Within HSE06 (relaxed in HSE06) + transition-state theory with r2SCAN prefactors, amorphous indium gallium oxide (In:Ga = 2:1 in atomic ratio) with interstitial chlorine (site-averaged) (remark: a learned potential made the glass; not checked against measurements; a lower hop is often missed; one hop doesn't show how mobile it is) is found to have a log10 of the lowest-barrier hop's rate per second (charge -1, Cl moves to another place, at 100 °C) of -4.7, a log10 of the lowest-barrier hop's rate per second (charge -1, Cl moves to another place, at 250 °C) of 0.3 and a log10 of the lowest-barrier hop's rate per second (charge -1, Cl moves to another place, at 400 °C) of 3.1. Within r2SCAN + transition-state theory, single hydrogen atom at an oxygen vacancy site in amorphous In-Ga-Sn oxide, cation ratio In:Ga:Sn = 4:1:1 (site-averaged) (remark: a learned potential made the glass; not checked against measurements; in r2SCAN it would probably ionise first at some sites) is found to have a log10 of the lowest-barrier hop's rate per second (charge +1, H moves among the metals, at 100 °C) of -11.1, a log10 of the lowest-barrier hop's rate per second (charge +1, H moves among the metals, at 250 °C) of -4.1 and a log10 of the lowest-barrier hop's rate per second (charge +1, H moves among the metals, at 400 °C) of -0.3. interstitial O in amorphous In-Ga-Zn oxide (In:Ga:Zn = 2:1:1) (mean over sites) was studied in DD-PBE0 + transition-state theory with r2SCAN prefactors (remark: a learned potential made the glass; not checked against measurements; it may sooner change its charge at most sites; a lower hop is often missed), where its log10 of the lowest-barrier hop's rate per second (charge 0, the O-O bond passes to another pair of O, at 100 °C) equals -6.4, its log10 of the lowest-barrier hop's rate per second (charge 0, the O-O bond passes to another pair of O, at 250 °C) equals -0.9 and its log10 of the lowest-barrier hop's rate per second (charge 0, the O-O bond passes to another pair of O, at 400 °C) equals 2.2. chlorine substituting for oxygen in amorphous InGaZnO4 with a low density of 5.24 g/cm³ (site-averaged) was studied in r2SCAN + transition-state theory (remark: a learned potential made the glass; not checked against measurements; only 4 of 8 sites gave a value; a lower hop is often missed; one hop doesn't show how mobile it is), where its log10 of the lowest-barrier hop's rate per second (charge +1, Cl moves to another place, at 100 °C) equals -5.9, its log10 of the lowest-barrier hop's rate per second (charge +1, Cl moves to another place, at 250 °C) equals -0.5 and its log10 of the lowest-barrier hop's rate per second (charge +1, Cl moves to another place, at 400 °C) equals 2.5. Within DD-PBE0 + transition-state theory with r2SCAN prefactors, an O vacancy holding one H in amorphous In-Ga-Sn-Zn oxide (In:Ga:Sn:Zn = 2:1:1:2) (mean over sites) (remark: a learned potential made the glass; not checked against measurements) is found to have a log10 of the lowest-barrier hop's rate per second (charge +1, H moves among the metals, at 100 °C) of -6.6, a log10 of the lowest-barrier hop's rate per second (charge +1, H moves among the metals, at 250 °C) of -0.8 and a log10 of the lowest-barrier hop's rate per second (charge +1, H moves among the metals, at 400 °C) of 2.5. Within HSE06 (relaxed in HSE06) + transition-state theory with r2SCAN prefactors, H at an interstitial site in amorphous In-Sn-Zn oxide (In:Sn:Zn = 1:1:1 at. ratio) (site-averaged) (remark: a learned potential made the glass; not checked against measurements; only 5 of 18 sites gave a value; a larger cell would probably lower r2SCAN's barrier at some sites) is found to have a log10 of the lowest-barrier hop's rate per second (charge -1, from H on metal to a hydroxyl, at 100 °C) of 5.3, a log10 of the lowest-barrier hop's rate per second (charge -1, from H on metal to a hydroxyl, at 250 °C) of 7.5 and a log10 of the lowest-barrier hop's rate per second (charge -1, from H on metal to a hydroxyl, at 400 °C) of 8.7. H_O in a-InSnO (In:Sn = 9:1) (site-averaged) was studied in DD-PBE0 + transition-state theory with r2SCAN prefactors (remark: a learned potential made the glass; not checked against measurements; in r2SCAN it would probably ionise first at most sites), where its log10 of the lowest-barrier hop's rate per second (charge +1, H moves among the metals, at 100 °C) equals -6.0, its log10 of the lowest-barrier hop's rate per second (charge +1, H moves among the metals, at 250 °C) equals -0.5 and its log10 of the lowest-barrier hop's rate per second (charge +1, H moves among the metals, at 400 °C) equals 2.5. O at an interstitial site in amorphous In-Ga-Zn oxide (In:Ga:Zn = 5:1:3 at. ratio) (site-averaged) was studied in HISS + transition-state theory with r2SCAN prefactors (remark: a learned potential made the glass; not checked against measurements; it may sooner change its charge at most sites; a lower hop is often missed), where its log10 of the lowest-barrier hop's rate per second (charge 0, the O-O bond passes to another pair of O, at 100 °C) equals -10.6, its log10 of the lowest-barrier hop's rate per second (charge 0, the O-O bond passes to another pair of O, at 250 °C) equals -3.9 and its log10 of the lowest-barrier hop's rate per second (charge 0, the O-O bond passes to another pair of O, at 400 °C) equals -0.1. H_O in a-GaZnO (Ga:Zn = 5:1) (site-averaged) was studied in HSE06 (relaxed in HSE06) + transition-state theory with r2SCAN prefactors (remark: a learned potential made the glass; not checked against measurements), where its log10 of the lowest-barrier hop's rate per second (charge +1, H moves among the metals, at 250 °C) equals -1.4 and its log10 of the lowest-barrier hop's rate per second (charge +1, H moves among the metals, at 400 °C) equals 1.8. Within r2SCAN + transition-state theory, amorphous indium tungsten oxide (In:W = 5:1 in atomic ratio) with interstitial hydrogen (site-averaged) (remark: a learned potential made the glass; not checked against measurements) is found to have a log10 of the lowest-barrier hop's rate per second (charge +1, the proton moves to another O, at 100 °C) of 3.5. interstitial H in amorphous Sn-Zn oxide (Sn:Zn = 2:1) (mean over sites) was studied in r2SCAN + transition-state theory (remark: a learned potential made the glass; not checked against measurements), where its log10 of the lowest-barrier hop's rate per second (charge +1, the proton moves to another O, at 100 °C) equals 5.9, its log10 of the lowest-barrier hop's rate per second (charge +1, the proton moves to another O, at 250 °C) equals 7.9 and its log10 of the lowest-barrier hop's rate per second (charge +1, the proton moves to another O, at 400 °C) equals 9.1. Within DD-PBE0 + transition-state theory with r2SCAN prefactors, O at an interstitial site in amorphous In-Ga-Zn oxide (In:Ga:Zn = 2:1:3 at. ratio) (site-averaged) (remark: a learned potential made the glass; not checked against measurements; it may sooner change its charge at most sites; a lower hop is often missed) is found to have a log10 of the lowest-barrier hop's rate per second (charge 0, the O-O bond passes to another pair of O, at 100 °C) of -7.4, a log10 of the lowest-barrier hop's rate per second (charge 0, the O-O bond passes to another pair of O, at 250 °C) of -1.5 and a log10 of the lowest-barrier hop's rate per second (charge 0, the O-O bond passes to another pair of O, at 400 °C) of 1.8. interstitial H in amorphous In-Hf oxide (In:Hf = 5:1) (mean over sites) was studied in HSE06 (relaxed in HSE06) + transition-state theory with r2SCAN prefactors (remark: a learned potential made the glass; not checked against measurements; only 7 of 18 sites gave a value; in r2SCAN it would probably ionise first at some sites; a larger cell would probably lower r2SCAN's barrier at some sites), where its log10 of the lowest-barrier hop's rate per second (charge -1, from H on metal to a hydroxyl, at 100 °C) equals 2.7, its log10 of the lowest-barrier hop's rate per second (charge -1, from H on metal to a hydroxyl, at 250 °C) equals 5.6 and its log10 of the lowest-barrier hop's rate per second (charge -1, from H on metal to a hydroxyl, at 400 °C) equals 7.2. Within DD-PBE0 + transition-state theory with r2SCAN prefactors, interstitial H in amorphous SnO2 (mean over sites) (remark: a learned potential made the glass; not checked against measurements; only 6 of 18 sites gave a value; in r2SCAN it would probably ionise first at some sites) is found to have a log10 of the lowest-barrier hop's rate per second (charge -1, H moves among the metals, at 100 °C) of 1.9, a log10 of the lowest-barrier hop's rate per second (charge -1, H moves among the metals, at 250 °C) of 5.0 and a log10 of the lowest-barrier hop's rate per second (charge -1, H moves among the metals, at 400 °C) of 6.7. O at an interstitial site in amorphous In-Ga-Zn oxide (In:Ga:Zn = 3:2:1 at. ratio) (site-averaged) was studied in r2SCAN + transition-state theory (remark: a learned potential made the glass; not checked against measurements; it may sooner change its charge at some sites; a lower hop is often missed), where its log10 of the lowest-barrier hop's rate per second (charge -2, the spare oxide ion moves on, at 100 °C) equals 2.3, its log10 of the lowest-barrier hop's rate per second (charge -2, the spare oxide ion moves on, at 250 °C) equals 5.3 and its log10 of the lowest-barrier hop's rate per second (charge -2, the spare oxide ion moves on, at 400 °C) equals 6.9. Cl on O's site in amorphous In-Ga oxide (In:Ga = 3:1) (mean over sites) was studied in r2SCAN + transition-state theory (remark: a learned potential made the glass; not checked against measurements; a lower hop is often missed; one hop doesn't show how mobile it is), where its log10 of the lowest-barrier hop's rate per second (charge +1, Cl moves to another place, at 100 °C) equals -4.7, its log10 of the lowest-barrier hop's rate per second (charge +1, Cl moves to another place, at 250 °C) equals 0.3 and its log10 of the lowest-barrier hop's rate per second (charge +1, Cl moves to another place, at 400 °C) equals 3.1. Within HSE06 + transition-state theory with r2SCAN prefactors, amorphous gallium zinc oxide (Ga:Zn = 1:1 in atomic ratio) with interstitial oxygen (site-averaged) (remark: a learned potential made the glass; not checked against measurements; a lower hop is often missed; leaves out hops that are too fast for the theory, which lowers the mean) is found to have a log10 of the lowest-barrier hop's rate per second (charge -2, the spare oxide ion moves on, at 100 °C) of 0.9, a log10 of the lowest-barrier hop's rate per second (charge -2, the spare oxide ion moves on, at 250 °C) of 4.4 and a log10 of the lowest-barrier hop's rate per second (charge -2, the spare oxide ion moves on, at 400 °C) of 6.3. Within r2SCAN + transition-state theory, an O vacancy in amorphous In-Zn oxide (In:Zn = 5:1) (mean over sites) (remark: a learned potential made the glass; not checked against measurements; leaves out hops that are too fast for the theory, which lowers the mean) is found to have a log10 of the lowest-barrier hop's rate per second (charge +2, the vacancy moves, at 250 °C) of 7.6 and a log10 of the lowest-barrier hop's rate per second (charge +2, the vacancy moves, at 400 °C) of 8.8. Within HSE06 + transition-state theory with r2SCAN prefactors, H at an interstitial site in amorphous In-Ga-Sn oxide (In:Ga:Sn = 1:1:1 at. ratio) (site-averaged) (remark: a learned potential made the glass; not checked against measurements; in r2SCAN it would probably ionise first at some sites) is found to have a log10 of the lowest-barrier hop's rate per second (charge -1, H moves among the metals, at 100 °C) of 4.2, a log10 of the lowest-barrier hop's rate per second (charge -1, H moves among the metals, at 250 °C) of 6.8 and a log10 of the lowest-barrier hop's rate per second (charge -1, H moves among the metals, at 400 °C) of 8.3. Within DD-PBE0 + transition-state theory with r2SCAN prefactors, F on O's site in amorphous Ga2O3 (mean over sites) (remark: a learned potential made the glass; not checked against measurements; a lower hop is often missed; one hop doesn't show how mobile it is) is found to have a log10 of the lowest-barrier hop's rate per second (charge +1, F moves to another place, at 100 °C) of -6.4, a log10 of the lowest-barrier hop's rate per second (charge +1, F moves to another place, at 250 °C) of -0.9 and a log10 of the lowest-barrier hop's rate per second (charge +1, F moves to another place, at 400 °C) of 2.1. Within DD-PBE0 + transition-state theory with r2SCAN prefactors, an O vacancy holding two H in amorphous In-Ga oxide (In:Ga = 1:1) (site-averaged) (remark: a learned potential made the glass; not checked against measurements; leaves out hops that are too fast for the theory, which lowers the mean) is found to have a log10 of the lowest-barrier hop's rate per second (charge 0, H moves among the metals, at 100 °C) of -3.1, a log10 of the lowest-barrier hop's rate per second (charge 0, H moves among the metals, at 250 °C) of 1.5 and a log10 of the lowest-barrier hop's rate per second (charge 0, H moves among the metals, at 400 °C) of 4.1. Within HSE06 + transition-state theory with r2SCAN prefactors, interstitial H in amorphous In-Ti oxide (In:Ti = 5:1) (mean over sites) (remark: a learned potential made the glass; not checked against measurements; in r2SCAN it would probably ionise first at some sites) is found to have a log10 of the lowest-barrier hop's rate per second (charge -1, H moves among the metals, at 100 °C) of 3.7, a log10 of the lowest-barrier hop's rate per second (charge -1, H moves among the metals, at 250 °C) of 6.4 and a log10 of the lowest-barrier hop's rate per second (charge -1, H moves among the metals, at 400 °C) of 7.9. the Cl dopant at the O site of amorphous In-Zn-O with cation ratio In:Zn = 1:1 (site-averaged) was studied in DD-PBE0 + transition-state theory with r2SCAN prefactors (remark: a learned potential made the glass; not checked against measurements; a lower hop is often missed; one hop doesn't show how mobile it is), where its log10 of the lowest-barrier hop's rate per second (charge +1, Cl moves to another place, at 100 °C) equals -15.2, its log10 of the lowest-barrier hop's rate per second (charge +1, Cl moves to another place, at 250 °C) equals -7.1 and its log10 of the lowest-barrier hop's rate per second (charge +1, Cl moves to another place, at 400 °C) equals -2.6. Within HSE06 (relaxed in HSE06) + transition-state theory with r2SCAN prefactors, amorphous indium magnesium oxide (In:Mg = 5:1 in atomic ratio) with interstitial hydrogen (site-averaged) (remark: a learned potential made the glass; not checked against measurements; leaves out hops that are too fast for the theory, which lowers the mean) is found to have a log10 of the lowest-barrier hop's rate per second (charge +1, the proton moves to another O, at 400 °C) of 8.9. Within DD-PBE0 + transition-state theory with r2SCAN prefactors, oxygen vacancy (V_O) in amorphous tin zinc oxide with Sn:Zn = 1:2 (site-averaged) (remark: a learned potential made the glass; not checked against measurements) is found to have a log10 of the lowest-barrier hop's rate per second (charge +2, the vacancy moves, at 100 °C) of 5.9, a log10 of the lowest-barrier hop's rate per second (charge +2, the vacancy moves, at 250 °C) of 7.9 and a log10 of the lowest-barrier hop's rate per second (charge +2, the vacancy moves, at 400 °C) of 9.0. Within HISS + transition-state theory with r2SCAN prefactors, amorphous In2O3 containing an F_i defect (site-averaged) (remark: a learned potential made the glass; not checked against measurements; a lower hop is often missed; one hop doesn't show how mobile it is) is found to have a log10 of the lowest-barrier hop's rate per second (charge -1, F moves to another place, at 100 °C) of -1.5, a log10 of the lowest-barrier hop's rate per second (charge -1, F moves to another place, at 250 °C) of 2.6 and a log10 of the lowest-barrier hop's rate per second (charge -1, F moves to another place, at 400 °C) of 4.8.